Simulation summary

AlSbO4 [I41md]; r²SCAN+rVV10; net magnetic moment: 0.00 μB per atom
cubic Mg$_{2}$Ni$_{6}$C [Fm$\bar{3}$m]; r²SCAN; net magnetic moment: 0.00 μB per atom
Mg4Ag11Be [I4/mmm]; r²SCAN; net magnetic moment: 0.00 μB per atom
hexagonal La$_{12}$Ru$_{36}$Si$_{23}$C [P$\bar{6}$m2]; GGA-PBEsol; net magnetic moment: 0.00 μB per atom
monoclinic IrOsSbTeSeS [P2$_{1}$]; r²SCAN+rVV10; net magnetic moment: 0.00 μB per atom
tetragonal Cr$_{3}$ZnN [P$\bar{4}$m2]; r²SCAN; net magnetic moment: 0.00 μB per atom
tetragonal Mo$_{3}$Sb$_{6}$As [I4/mmm]; r²SCAN+rVV10; net magnetic moment: 0.00 μB per atom
hexagonal Si$_{3}$AsN$_{3}$ [P6$_{3}$mc]; HSE; net magnetic moment: 0.00 μB per atom